Computed values

r2SCAN+D3(BJ) gives N substituting for O (next to 1 Cd and 3 Sn) in CdSn2O3 (C2/m) (1 in 18) a theoretical maximum bandgap in the neighbourhood of the Fermi energy of 0.611 eV and a theoretical E_LUMO − E_HOMO of 0.442 eV.
r2SCAN+rVV10 predicts that a Pb-for-Na substitution in sodium manganese dioxide (NaMnO2) (P2/c) (1 out of 8) (remark: doubtful: the moment doesn't fit the electron count, so bands are partly filled on this k-mesh) has a net magnetic moment of the simulation cell (spin only) of 0.556 μB and a maximum site-projected spin moment of 3.961 μB.
PBE gives the (10-10) face of In2AlP3 (P-3m1) (thickness t = 13.0 Å) a mean density of states in a window of roughly ±0.2 eV centred on E_F of 0.259 states/eV per atom.
PBEsol gives a neutral Ca-site vacancy in calcium fluoride (CaF2) (Fm-3m) (24-atom host supercell) a net magnetic moment of the simulation cell (spin only) of 2 μB and a maximum site-projected spin moment of 0.136 μB.
r2SCAN gives a C-for-N substitution (next to 3 Mn and 3 Mo) in MgMnMo2N4 (P-3m1) (25% C doping) a unit cell dimension a of 2.914 Å, a lattice parameter c of 10.78 Å, a ⟨d⟩ from the doped site to its 6 NNs of 2.132 Å and a volume change per atom of -1.349 %.
LDA predicts that MoCo2B4 (Immm) has an E_f of -0.49 eV per atom.
PBEsol predicts that the (110) surface of W2Cr5 (C2/m) (4.0 Å film) (remark: doubtful) has a surface formation energy of 3.42 J/m².
LDA predicts that a Bi-for-Se substitution (next to 3 Nb) in NbWSe4 (P-6m2) (6.25% Bi doping) has a mean density of states in a window of roughly ±0.4 eV centred on E_F of 0.357 states/eV per atom.